Relaxed structures from a DFT study of Ca on Ga's site next to Cd on Ga's site in GaN (P63mc)

They can include metastable forms and reference structures, such as a clean host or a free molecule. Learned potentials proposed many of the starting structures, and made any amorphous part.

A periodic cell (CaCdGa76N78, charge -2), relaxed in HSE06:
156
Lattice="11.1438 -2.7574 5.1846 -1.592 -8.2721 10.3692 6.3679 -5.5148 -10.3692" pbc="T T T"
N 7.961 -6.661 -8.503
Ga 6.357 -7.368 -7.796
N 9.526 -7.359 -5.827
N 12.664 -7.357 -5.829
N 6.356 -7.35 -5.832
N 4.74 -4.612 -5.778
Ga 6.375 -9.18 -5.201
Ga 4.771 -6.44 -5.174
Ga 7.944 -6.438 -5.157
Ga 11.102 -6.429 -5.19
N 6.39 -9.18 -3.262
N 9.561 -9.192 -3.237
N 12.727 -9.194 -3.234
N 15.903 -9.193 -3.232
N 7.952 -6.455 -3.198
N 4.776 -6.446 -3.218
N 11.113 -6.431 -3.232
N 3.177 -3.686 -3.228
N 6.343 -3.668 -3.207
Ga 4.787 -10.058 -2.603
Ga 7.963 -10.105 -2.604
Ga 11.144 -10.116 -2.594
Ga 14.324 -10.11 -2.597
Ga 6.367 -7.36 -2.572
Ga 9.54 -7.358 -2.581
Ga 12.7 -7.354 -2.594
Ga 15.865 -7.338 -2.562
Ga 4.772 -4.602 -2.587
Ga 7.952 -4.594 -2.625
N 7.967 -10.097 -0.661
N 4.778 -9.835 -0.726
N 7.97 -4.584 -0.655
N 3.244 -1.908 -0.662
N 11.15 -10.109 -0.638
N 14.323 -10.111 -0.642
N 9.559 -7.351 -0.631
N 12.723 -7.355 -0.638
N 3.151 -7.297 -0.635
N 6.399 -7.309 -0.626
N 4.791 -4.614 -0.634
N 11.151 -4.601 -0.643
Ca 4.795 -11.965 -0.078
Ga 8.054 -11.961 -0.029
Ga 11.185 -11.948 0.01
Ga 14.336 -11.945 -0.008
Ga 6.379 -9.151 -0.002
Ga 9.552 -9.192 0.005
Ga 12.736 -9.189 0.002
Ga 3.182 -9.142 0.001
Ga 4.781 -6.443 0
Ga 7.976 -6.41 -0.001
Ga 11.143 -6.434 0.004
Ga 14.315 -6.437 0.008
Ga 3.203 -3.707 0.005
Ga 6.377 -3.68 -0.009
Ga 1.647 -0.988 -0.032
N 9.548 -14.706 1.946
N 14.327 -11.935 1.93
N 8.162 -11.842 1.871
N 9.549 -3.698 1.919
N 11.198 -11.943 1.96
N 6.371 -9.191 1.96
N 9.576 -9.154 1.955
N 12.738 -9.183 1.954
N 3.151 -9.139 1.956
N 1.573 -6.42 1.958
N 4.784 -6.445 1.956
N 7.963 -6.43 1.955
N 11.148 -6.427 1.953
N 3.209 -3.722 1.954
N 6.375 -3.677 1.95
N 4.57 -11.836 2.095
Cd 6.374 -12.87 2.583
Ga 9.586 -12.855 2.585
Ga 12.763 -12.87 2.6
Ga 4.739 -10.079 2.624
Ga 7.981 -10.099 2.581
Ga 11.146 -10.108 2.589
Ga 14.324 -10.108 2.602
Ga 6.375 -7.364 2.591
Ga 3.171 -7.33 2.589
Ga 9.559 -7.337 2.594
Ga 12.731 -7.348 2.599
Ga 1.586 -4.583 2.58
Ga 4.792 -4.612 2.591
Ga 7.962 -4.597 2.596
Ga 11.143 -4.587 2.579
Ga 3.184 -1.87 2.579
Ga 6.359 -1.834 2.59
N 14.08 -15.761 4.452
N 9.551 -12.862 4.55
N 1.596 -10.115 4.538
N 7.959 -10.109 4.548
N 11.137 -10.108 4.547
N 6.362 -7.369 4.548
N 9.548 -7.356 4.548
N 3.181 -7.344 4.542
N 1.593 -4.588 4.531
N 4.771 -4.604 4.544
N 7.922 -4.647 4.546
N 11.127 -4.594 4.522
N 12.741 -12.869 4.554
N 4.768 -10.082 4.592
N 12.723 -7.338 4.551
N 6.368 -12.868 4.782
Ga 12.681 -14.729 5.18
Ga 11.146 -11.951 5.184
Ga 4.756 -11.944 5.182
Ga 7.96 -11.943 5.215
Ga 3.177 -9.182 5.189
Ga 6.367 -9.201 5.196
Ga 9.545 -9.194 5.183
Ga 12.713 -9.169 5.19
Ga 7.947 -6.458 5.188
Ga 1.597 -6.422 5.17
Ga 4.778 -6.438 5.178
Ga 11.132 -6.419 5.187
Ga 3.184 -3.675 5.177
Ga 6.359 -3.677 5.176
Ga 9.507 -3.702 5.175
N 12.664 -14.706 7.138
N 11.138 -11.943 7.14
N 3.179 -9.186 7.137
N 9.544 -9.198 7.139
N 11.114 -6.465 7.138
N 1.621 -6.42 7.107
N 4.787 -6.434 7.127
N 7.957 -6.442 7.142
N 7.974 -11.934 7.177
N 6.372 -9.194 7.153
Ga 9.553 -12.869 7.778
Ga 12.738 -12.87 7.762
Ga 1.6 -10.121 7.774
Ga 4.769 -10.111 7.778
Ga 7.963 -10.107 7.798
Ga 11.136 -10.108 7.78
Ga 0.063 -7.384 7.768
Ga 3.198 -7.352 7.771
Ga 6.369 -7.356 7.776
Ga 9.543 -7.369 7.784
N 0.28 -7.51 9.642
N 4.79 -10.115 9.73
N 11.143 -10.108 9.737
N 3.282 -7.365 9.706
N 6.395 -7.352 9.72
N 9.559 -7.361 9.74
N 7.975 -10.1 9.75
Ga 7.964 -11.95 10.349
Ga 11.15 -11.957 10.355
Ga 3.193 -9.194 10.358
Ga 6.368 -9.185 10.362
Ga 9.56 -9.19 10.413
N 11.152 -11.973 12.292
N 6.351 -9.18 12.3
N 9.562 -9.196 12.382
Ga 7.914 -10.138 12.946

A periodic cell (CaCdGa76N78, charge -1, net moment 1 μB), relaxed in HSE06:
156
Lattice="11.1438 -2.7574 5.1846 -1.592 -8.2721 10.3692 6.3679 -5.5148 -10.3692" pbc="T T T"
N 7.96 -6.44 -8.408
Ga 6.366 -7.405 -7.787
N 12.656 -7.37 -5.855
N 6.362 -7.357 -5.827
N 9.527 -7.362 -5.826
N 4.787 -4.591 -5.652
Ga 6.374 -9.19 -5.193
Ga 4.773 -6.431 -5.166
Ga 7.945 -6.449 -5.17
Ga 11.109 -6.438 -5.181
N 15.916 -9.448 -3.32
N 6.387 -9.187 -3.248
N 9.549 -9.194 -3.23
N 12.731 -9.19 -3.238
N 4.769 -6.456 -3.205
N 7.94 -6.434 -3.221
N 11.076 -6.431 -3.231
N 3.169 -3.672 -3.207
N 6.381 -3.671 -3.194
Ca 15.956 -7.326 -2.718
Ga 14.317 -10.153 -2.608
Ga 4.78 -10.074 -2.608
Ga 7.96 -10.115 -2.593
Ga 11.145 -10.11 -2.597
Ga 6.361 -7.357 -2.58
Ga 9.522 -7.358 -2.586
Ga 12.685 -7.334 -2.606
Ga 4.773 -4.602 -2.613
Ga 7.964 -4.596 -2.583
N 6.569 -12.979 -0.706
N 4.782 -9.883 -0.706
N 7.967 -10.111 -0.635
N 11.15 -10.106 -0.641
N 14.326 -10.109 -0.647
N 9.554 -7.354 -0.635
N 3.16 -7.316 -0.63
N 6.394 -7.314 -0.633
N 12.734 -7.349 -0.643
N 4.784 -4.603 -0.647
N 7.974 -4.585 -0.634
N 11.146 -4.597 -0.645
N 3.209 -1.873 -0.63
Cd 4.773 -11.952 -0.097
Ga 8.007 -11.961 -0.008
Ga 11.17 -11.943 -0.002
Ga 14.333 -11.941 -0.012
Ga 3.177 -9.159 -0.005
Ga 6.385 -9.152 -0.007
Ga 9.558 -9.191 0
Ga 12.743 -9.184 -0.008
Ga 4.778 -6.434 -0.008
Ga 7.975 -6.418 0.001
Ga 11.148 -6.436 -0.004
Ga 14.333 -6.435 0.018
Ga 3.195 -3.697 -0.007
Ga 6.368 -3.68 -0.012
Ga 1.615 -0.945 -0.005
N 9.543 -14.704 1.948
N 11.165 -11.939 1.95
N 14.323 -11.938 1.93
N 12.737 -9.186 1.95
N 7.974 -6.425 1.949
N 11.143 -6.437 1.948
N 6.364 -3.682 1.939
N 9.555 -3.685 1.943
N 8.032 -11.94 1.954
N 5.128 -11.752 2.049
N 3.185 -9.195 1.962
N 9.562 -9.185 1.955
N 6.412 -9.141 1.953
N 1.592 -6.444 1.959
N 4.777 -6.436 1.953
N 3.19 -3.687 1.951
Ga 9.6 -12.872 2.599
Ga 12.751 -12.861 2.582
Ga 7.976 -10.103 2.595
Ga 11.152 -10.104 2.591
Ga 14.32 -10.111 2.603
Ga 3.181 -7.351 2.592
Ga 12.732 -7.352 2.598
Ga 6.386 -7.317 2.596
Ga 9.557 -7.348 2.593
Ga 1.607 -4.613 2.592
Ga 4.779 -4.599 2.591
Ga 7.957 -4.593 2.58
Ga 11.152 -4.598 2.579
Ga 3.185 -1.854 2.59
Ga 6.353 -1.846 2.577
Ga 6.515 -12.904 2.657
Ga 4.822 -9.975 2.657
N 14.117 -15.743 4.527
N 12.734 -12.843 4.524
N 1.591 -10.107 4.542
N 11.136 -10.102 4.544
N 3.182 -7.357 4.545
N 6.356 -7.367 4.547
N 9.548 -7.353 4.547
N 12.73 -7.351 4.549
N 1.596 -4.599 4.541
N 4.763 -4.606 4.544
N 7.907 -4.649 4.516
N 11.16 -4.608 4.521
N 6.392 -12.879 4.591
N 9.557 -12.867 4.552
N 4.773 -10.092 4.59
N 7.957 -10.111 4.551
Ga 12.633 -14.692 5.154
Ga 4.78 -11.95 5.222
Ga 7.976 -11.943 5.207
Ga 11.147 -11.939 5.189
Ga 3.168 -9.189 5.201
Ga 6.372 -9.191 5.208
Ga 9.549 -9.187 5.187
Ga 12.722 -9.179 5.19
Ga 7.944 -6.454 5.191
Ga 1.595 -6.432 5.179
Ga 4.772 -6.439 5.185
Ga 11.143 -6.434 5.187
Ga 9.514 -3.765 5.155
Ga 3.181 -3.681 5.186
Ga 6.358 -3.681 5.174
N 12.503 -14.577 7.049
N 11.111 -11.897 7.139
N 9.539 -9.184 7.139
N 7.93 -6.483 7.139
N 11.168 -6.486 7.137
N 1.606 -6.429 7.122
N 4.774 -6.436 7.136
N 7.958 -11.94 7.152
N 3.177 -9.192 7.152
N 6.361 -9.204 7.154
Ga 9.549 -12.867 7.771
Ga 12.689 -12.84 7.766
Ga 1.585 -10.114 7.791
Ga 4.77 -10.113 7.791
Ga 7.96 -10.106 7.79
Ga 11.127 -10.086 7.786
Ga 0.029 -7.371 7.761
Ga 3.186 -7.352 7.781
Ga 6.353 -7.37 7.783
Ga 9.547 -7.352 7.775
N 4.781 -10.11 9.739
N 7.966 -10.104 9.741
N 11.138 -10.102 9.74
N 3.238 -7.354 9.728
N 6.38 -7.356 9.73
N 9.557 -7.354 9.733
Ga 11.145 -11.952 10.359
Ga 7.969 -11.945 10.367
Ga 3.186 -9.191 10.364
Ga 6.368 -9.19 10.371
Ga 9.55 -9.186 10.395
N 11.147 -11.961 12.3
N 6.353 -9.187 12.316
N 9.547 -9.192 12.358
Ga 7.926 -10.127 12.976

A periodic cell (CaCdGa76N78, charge +1, net moment 1 μB), relaxed in HSE06:
156
Lattice="11.1438 -2.7574 5.1846 -1.592 -8.2721 10.3692 6.3679 -5.5148 -10.3692" pbc="T T T"
N 7.954 -6.457 -8.381
Ga 6.359 -7.359 -7.756
N 6.362 -7.351 -5.815
N 9.541 -7.363 -5.814
N 12.682 -7.369 -5.834
N 4.765 -4.611 -5.797
Ga 6.374 -9.188 -5.194
Ga 4.769 -6.441 -5.17
Ga 7.953 -6.438 -5.173
Ga 11.107 -6.43 -5.175
N 6.382 -9.189 -3.25
N 9.567 -9.184 -3.23
N 12.735 -9.189 -3.235
N 15.914 -9.196 -3.226
N 4.777 -6.452 -3.223
N 7.964 -6.439 -3.226
N 11.145 -6.436 -3.23
N 3.2 -3.717 -3.229
N 6.373 -3.687 -3.24
Ga 7.966 -10.067 -2.572
Ga 11.151 -10.113 -2.589
Ga 14.318 -10.111 -2.586
Ga 4.73 -9.996 -2.61
Ga 6.374 -7.352 -2.585
Ga 12.731 -7.356 -2.583
Ga 15.924 -7.354 -2.556
Ga 9.553 -7.344 -2.585
Ga 4.797 -4.618 -2.596
Ga 7.963 -4.599 -2.602
N 4.772 -9.884 -0.712
N 11.145 -4.602 -0.656
N 6.655 -13.034 -0.553
N 7.964 -10.114 -0.629
N 11.147 -10.107 -0.638
N 14.321 -10.099 -0.644
N 9.558 -7.35 -0.636
N 3.155 -7.299 -0.635
N 6.397 -7.321 -0.639
N 12.735 -7.348 -0.637
N 4.793 -4.609 -0.644
N 7.966 -4.591 -0.648
N 3.222 -1.892 -0.64
Ca 4.703 -11.997 -0.138
Ga 11.184 -11.938 0.009
Ga 14.325 -11.931 -0.01
Ga 6.369 -9.153 0.002
Ga 9.56 -9.182 0.006
Ga 12.734 -9.183 0.003
Ga 3.181 -9.133 -0.006
Ga 4.785 -6.441 -0.009
Ga 7.972 -6.421 -0.002
Ga 11.146 -6.435 -0.002
Ga 14.33 -6.442 0.006
Ga 3.206 -3.719 0.003
Ga 6.373 -3.682 -0.01
Ga 8.09 -11.926 0.059
Ga 1.647 -1.044 0.062
N 14.273 -11.891 1.929
N 3.188 -9.193 1.946
N 4.779 -6.44 1.946
N 6.36 -3.68 1.949
N 9.544 -3.696 1.923
N 9.521 -14.703 1.954
N 7.973 -11.943 1.989
N 11.133 -11.939 1.959
N 6.369 -9.195 1.956
N 9.546 -9.191 1.956
N 12.716 -9.174 1.952
N 1.585 -6.434 1.966
N 7.958 -6.439 1.952
N 11.134 -6.442 1.954
N 3.188 -3.686 1.953
N 4.777 -11.964 2.093
Ga 6.367 -12.871 2.621
Ga 9.558 -12.87 2.611
Ga 12.724 -12.853 2.582
Ga 4.779 -10.123 2.605
Ga 7.955 -10.102 2.606
Ga 11.137 -10.102 2.596
Ga 14.304 -10.079 2.6
Ga 3.191 -7.36 2.575
Ga 6.365 -7.362 2.586
Ga 9.54 -7.361 2.593
Ga 12.733 -7.35 2.596
Ga 1.592 -4.591 2.58
Ga 4.774 -4.61 2.588
Ga 7.943 -4.609 2.575
Ga 11.113 -4.619 2.596
Ga 3.18 -1.854 2.609
Ga 6.321 -1.844 2.578
N 13.964 -15.824 4.41
N 12.737 -12.863 4.544
N 1.611 -10.123 4.531
N 11.138 -10.103 4.55
N 3.197 -7.365 4.526
N 6.364 -7.365 4.54
N 9.55 -7.355 4.547
N 12.729 -7.339 4.549
N 1.594 -4.586 4.529
N 4.767 -4.606 4.542
N 7.923 -4.63 4.533
N 11.142 -4.583 4.55
N 6.386 -12.88 4.573
N 9.559 -12.869 4.561
N 4.779 -10.106 4.566
N 7.961 -10.109 4.557
Ga 1.623 -6.425 5.122
Ga 12.606 -14.666 5.214
Ga 4.779 -11.956 5.167
Ga 7.962 -11.947 5.192
Ga 11.142 -11.932 5.19
Ga 3.191 -9.196 5.181
Ga 6.365 -9.199 5.189
Ga 9.548 -9.194 5.192
Ga 12.717 -9.173 5.194
Ga 7.946 -6.467 5.184
Ga 4.78 -6.443 5.174
Ga 11.138 -6.446 5.187
Ga 9.509 -3.792 5.22
Ga 3.183 -3.683 5.185
Ga 6.345 -3.689 5.185
N 12.732 -14.71 7.139
N 7.966 -11.949 7.143
N 11.15 -11.945 7.147
N 3.191 -9.2 7.139
N 6.373 -9.193 7.142
N 9.553 -9.19 7.147
N 4.813 -6.431 7.127
N 7.968 -6.431 7.131
N 11.142 -6.43 7.134
N 1.808 -6.342 7.06
Cd -0.035 -7.335 7.692
Ga 9.555 -12.869 7.764
Ga 12.751 -12.865 7.768
Ga 1.64 -10.169 7.784
Ga 4.786 -10.129 7.764
Ga 7.961 -10.113 7.772
Ga 11.139 -10.107 7.787
Ga 3.26 -7.379 7.789
Ga 6.391 -7.358 7.771
Ga 9.555 -7.349 7.773
N 4.771 -10.121 9.716
N 7.948 -10.11 9.726
N 3.25 -7.364 9.732
N 6.384 -7.348 9.716
N 9.553 -7.334 9.722
N 11.134 -10.104 9.77
Ga 7.963 -11.956 10.334
Ga 11.157 -11.979 10.318
Ga 6.344 -9.183 10.334
Ga 3.195 -9.202 10.372
Ga 9.511 -9.158 10.362
N 11.173 -12.161 12.253
N 6.276 -9.169 12.285
N 9.344 -9.067 12.31
Ga 7.839 -10.121 12.823

A periodic cell (CaCdGa76N78), relaxed in HSE06:
156
Lattice="11.1438 -2.7574 5.1846 -1.592 -8.2721 10.3692 6.3679 -5.5148 -10.3692" pbc="T T T"
N 7.952 -6.46 -8.383
Ga 6.358 -7.361 -7.759
N 9.542 -7.357 -5.819
N 12.68 -7.366 -5.837
N 6.361 -7.348 -5.818
N 4.764 -4.608 -5.804
Ga 6.379 -9.188 -5.191
Ga 9.549 -9.192 -5.177
Ga 4.77 -6.438 -5.172
Ga 7.953 -6.435 -5.177
Ga 11.106 -6.426 -5.176
N 6.389 -9.183 -3.251
N 9.581 -9.151 -3.229
N 12.741 -9.183 -3.236
N 15.915 -9.196 -3.229
N 4.78 -6.45 -3.225
N 7.965 -6.429 -3.229
N 11.152 -6.422 -3.233
N 3.202 -3.72 -3.23
N 6.371 -3.68 -3.242
Ga 7.991 -10.08 -2.593
Ga 11.148 -10.106 -2.597
Ga 14.319 -10.11 -2.588
Ga 4.742 -10.004 -2.617
Ga 6.378 -7.353 -2.589
Ga 12.731 -7.351 -2.584
Ga 15.926 -7.351 -2.565
Ga 9.561 -7.333 -2.588
Ga 4.792 -4.614 -2.599
Ga 7.96 -4.592 -2.604
N 4.773 -9.873 -0.716
N 7.962 -4.587 -0.65
N 11.14 -4.603 -0.661
N 7.968 -10.106 -0.632
N 11.148 -10.103 -0.641
N 14.322 -10.099 -0.645
N 3.154 -7.296 -0.638
N 6.397 -7.316 -0.641
N 9.557 -7.345 -0.638
N 12.734 -7.346 -0.638
N 4.792 -4.608 -0.645
N 3.219 -1.891 -0.646
N 6.652 -13.031 -0.517
Ca 4.702 -11.993 -0.178
Ga 11.182 -11.938 0.002
Ga 14.329 -11.933 -0.009
Ga 6.375 -9.152 -0.006
Ga 9.558 -9.178 0.001
Ga 12.734 -9.181 0.001
Ga 3.183 -9.13 -0.008
Ga 4.784 -6.439 -0.01
Ga 7.972 -6.418 -0.003
Ga 11.143 -6.431 0.004
Ga 14.329 -6.437 0.008
Ga 3.204 -3.714 -0.004
Ga 6.37 -3.679 -0.012
Ga 8.09 -11.918 0.054
Ga 1.642 -1.046 0.055
N 9.519 -14.701 1.948
N 14.278 -11.891 1.929
N 3.185 -9.189 1.945
N 4.775 -6.439 1.945
N 3.188 -3.684 1.948
N 6.358 -3.68 1.947
N 9.537 -3.705 1.921
N 7.973 -11.942 1.99
N 11.136 -11.94 1.956
N 6.366 -9.194 1.954
N 9.541 -9.199 1.954
N 12.718 -9.177 1.95
N 11.116 -6.468 1.955
N 1.584 -6.431 1.962
N 7.952 -6.442 1.951
N 4.775 -11.963 2.071
Ga 6.364 -12.87 2.609
Ga 9.558 -12.869 2.606
Ga 12.728 -12.855 2.578
Ga 4.776 -10.123 2.598
Ga 7.952 -10.103 2.604
Ga 11.137 -10.103 2.591
Ga 14.307 -10.079 2.597
Ga 3.186 -7.356 2.582
Ga 6.36 -7.362 2.586
Ga 9.536 -7.37 2.591
Ga 12.729 -7.347 2.588
Ga 1.593 -4.591 2.585
Ga 4.771 -4.608 2.588
Ga 7.943 -4.611 2.574
Ga 11.129 -4.631 2.578
Ga 3.179 -1.853 2.605
Ga 6.319 -1.843 2.574
N 13.957 -15.829 4.409
N 12.738 -12.862 4.541
N 1.606 -10.12 4.531
N 11.137 -10.102 4.546
N 3.195 -7.359 4.526
N 6.362 -7.364 4.54
N 9.545 -7.359 4.547
N 12.727 -7.339 4.546
N 1.597 -4.578 4.524
N 4.766 -4.603 4.541
N 7.92 -4.633 4.533
N 11.138 -4.591 4.548
N 6.382 -12.876 4.566
N 9.559 -12.865 4.557
N 4.774 -10.104 4.56
N 7.958 -10.107 4.557
Ga 12.606 -14.666 5.212
Ga 4.776 -11.952 5.165
Ga 7.96 -11.946 5.188
Ga 11.143 -11.93 5.19
Ga 3.183 -9.189 5.184
Ga 6.36 -9.198 5.189
Ga 9.547 -9.195 5.194
Ga 12.716 -9.171 5.193
Ga 7.944 -6.469 5.185
Ga 1.625 -6.413 5.168
Ga 4.776 -6.441 5.182
Ga 11.135 -6.447 5.184
Ga 9.511 -3.795 5.214
Ga 6.344 -3.688 5.185
N 12.732 -14.705 7.137
N 7.965 -11.944 7.139
N 11.151 -11.938 7.143
N 3.182 -9.189 7.139
N 6.371 -9.192 7.142
N 9.554 -9.191 7.148
N 4.827 -6.426 7.129
N 7.975 -6.431 7.133
N 11.142 -6.432 7.133
N 1.793 -6.319 7.076
Cd 0.014 -7.35 7.673
Ga 9.557 -12.861 7.766
Ga 12.747 -12.86 7.773
Ga 1.607 -10.155 7.766
Ga 4.772 -10.116 7.761
Ga 7.96 -10.11 7.775
Ga 11.143 -10.104 7.804
Ga 6.389 -7.352 7.77
Ga 9.558 -7.352 7.778
Ga 3.235 -7.342 7.768
N 4.769 -10.118 9.715
N 7.949 -10.109 9.729
N 3.25 -7.357 9.727
N 6.386 -7.347 9.718
N 9.555 -7.337 9.727
N 11.138 -10.103 9.772
Ga 7.964 -11.958 10.335
Ga 6.345 -9.183 10.333
Ga 11.147 -11.982 10.353
Ga 3.188 -9.195 10.36
Ga 9.521 -9.166 10.38
N 11.142 -12.171 12.263
N 6.275 -9.172 12.284
N 9.34 -9.072 12.327
Ga 7.845 -10.128 12.819

A periodic cell (CaCdGa76N78, charge -1, net moment 1 μB), relaxed in HSE06:
156
Lattice="11.1438 -2.7574 5.1846 -1.592 -8.2721 10.3692 6.3679 -5.5148 -10.3692" pbc="T T T"
N 7.95 -6.464 -8.379
Ga 6.346 -7.359 -7.767
N 9.534 -7.359 -5.816
N 12.666 -7.36 -5.828
N 6.356 -7.35 -5.82
N 4.76 -4.612 -5.802
Ga 6.376 -9.19 -5.195
Ga 9.55 -9.194 -5.178
Ga 4.766 -6.441 -5.176
Ga 7.95 -6.442 -5.175
Ga 11.114 -6.435 -5.177
N 6.39 -9.183 -3.254
N 9.578 -9.155 -3.228
N 12.738 -9.187 -3.238
N 15.911 -9.197 -3.237
N 4.778 -6.452 -3.224
N 7.963 -6.431 -3.226
N 11.146 -6.424 -3.23
N 3.201 -3.723 -3.23
N 6.37 -3.682 -3.242
Ga 7.987 -10.087 -2.598
Ga 11.15 -10.108 -2.6
Ga 14.324 -10.109 -2.601
Ga 4.74 -10.019 -2.622
Ga 6.376 -7.357 -2.589
Ga 15.921 -7.356 -2.577
Ga 9.559 -7.335 -2.587
Ga 12.735 -7.349 -2.595
Ga 4.791 -4.616 -2.6
Ga 7.96 -4.592 -2.601
N 4.774 -9.852 -0.727
N 11.135 -4.603 -0.662
N 7.964 -10.109 -0.631
N 11.146 -10.107 -0.641
N 14.319 -10.102 -0.65
N 3.15 -7.298 -0.637
N 6.4 -7.309 -0.64
N 9.555 -7.347 -0.636
N 12.731 -7.348 -0.641
N 4.792 -4.609 -0.645
N 7.965 -4.584 -0.649
N 3.22 -1.896 -0.645
N 6.716 -13.07 -0.546
Ca 4.81 -11.976 -0.129
Ga 11.188 -11.942 0.004
Ga 14.329 -11.936 -0.011
Ga 9.556 -9.18 0
Ga 12.733 -9.182 -0.003
Ga 3.176 -9.145 -0.017
Ga 6.371 -9.143 -0.009
Ga 4.78 -6.442 -0.011
Ga 7.973 -6.412 0.001
Ga 11.143 -6.43 0.004
Ga 14.327 -6.439 0.004
Ga 3.201 -3.719 -0.004
Ga 6.372 -3.679 -0.005
Ga 8.104 -11.919 0.062
Ga 1.629 -1.063 0.057
N 9.521 -14.705 1.95
N 14.276 -11.892 1.925
N 3.185 -9.192 1.942
N 12.716 -9.179 1.949
N 4.774 -6.441 1.945
N 3.187 -3.687 1.948
N 9.541 -3.699 1.926
N 7.975 -11.943 1.996
N 11.136 -11.942 1.955
N 6.366 -9.194 1.954
N 9.54 -9.201 1.954
N 11.115 -6.47 1.955
N 1.583 -6.434 1.96
N 7.952 -6.44 1.953
N 6.359 -3.681 1.951
N 4.784 -11.961 2.121
Ga 6.369 -12.877 2.624
Ga 9.561 -12.874 2.611
Ga 12.731 -12.866 2.584
Ga 4.773 -10.121 2.608
Ga 7.95 -10.105 2.607
Ga 11.137 -10.108 2.592
Ga 14.306 -10.086 2.598
Ga 3.184 -7.361 2.579
Ga 6.362 -7.36 2.589
Ga 9.535 -7.369 2.592
Ga 12.726 -7.348 2.589
Ga 1.591 -4.592 2.582
Ga 4.774 -4.608 2.591
Ga 7.952 -4.603 2.591
Ga 11.127 -4.626 2.581
Ga 3.179 -1.855 2.609
Ga 6.331 -1.841 2.592
N 14.093 -15.754 4.454
N 12.732 -12.869 4.541
N 1.606 -10.123 4.524
N 11.134 -10.11 4.546
N 3.194 -7.362 4.524
N 6.359 -7.371 4.541
N 9.542 -7.366 4.547
N 12.722 -7.341 4.546
N 1.595 -4.58 4.522
N 4.764 -4.606 4.543
N 7.92 -4.648 4.541
N 11.132 -4.596 4.548
N 6.384 -12.881 4.578
N 9.554 -12.868 4.559
N 4.772 -10.102 4.57
N 7.954 -10.111 4.558
Ga 12.682 -14.727 5.169
Ga 4.772 -11.955 5.16
Ga 7.962 -11.949 5.192
Ga 11.149 -11.948 5.187
Ga 3.178 -9.191 5.184
Ga 6.359 -9.198 5.192
Ga 9.546 -9.199 5.192
Ga 12.712 -9.174 5.191
Ga 7.943 -6.46 5.183
Ga 1.621 -6.417 5.165
Ga 4.776 -6.442 5.181
Ga 11.124 -6.438 5.181
Ga 6.355 -3.682 5.175
Ga 9.496 -3.704 5.171
N 12.73 -14.711 7.13
N 7.963 -11.946 7.139
N 11.149 -11.942 7.142
N 3.181 -9.192 7.14
N 6.37 -9.195 7.142
N 9.553 -9.194 7.145
N 4.826 -6.431 7.13
N 7.972 -6.437 7.134
N 11.141 -6.435 7.131
N 1.791 -6.324 7.067
Cd -0.005 -7.35 7.675
Ga 9.555 -12.864 7.767
Ga 12.746 -12.875 7.76
Ga 1.601 -10.155 7.765
Ga 4.772 -10.118 7.764
Ga 7.959 -10.112 7.776
Ga 11.141 -10.11 7.8
Ga 6.389 -7.356 7.772
Ga 9.556 -7.354 7.774
Ga 3.229 -7.343 7.765
N 4.772 -10.12 9.717
N 7.949 -10.111 9.72
N 3.255 -7.362 9.726
N 6.387 -7.354 9.719
N 9.555 -7.337 9.719
N 11.137 -10.107 9.763
Ga 11.146 -11.985 10.349
Ga 7.965 -11.949 10.353
Ga 3.19 -9.201 10.365
Ga 6.354 -9.191 10.354
Ga 9.517 -9.169 10.383
N 11.142 -12.177 12.252
N 6.284 -9.176 12.29
N 9.338 -9.071 12.303
Ga 7.855 -10.124 12.929
